Calculated properties

Task: estimate the GFN1-xTB (tight binding) result for Pb3CdSe2Te2 (space group R-3m).
Answer: compression modulus 71 GPa

Q: What does DFT (PBEsol) give for LiNbO3-type ZnGeO3 (space group R3c) (+2% uniaxial strain along [11-20], other dimensions held) (remark: without LO-TO splitting)?
A: The highest-frequency Γ mode without LO–TO splitting is 690 1/cm.

Task: estimate the OFR2 result for W4Si3C (space group Fmm2).
Answer: volume 13.8 Å^3/atom

Q: What does r2SCAN meta-GGA give for FeIr7 (space group Fm-3m) (at 5 GPa) (remark: not the ground state)?
A: The DOS spin polarization near E_F is -0.33 % and the maximum atom-resolved spin moment is 3.481 μ_B.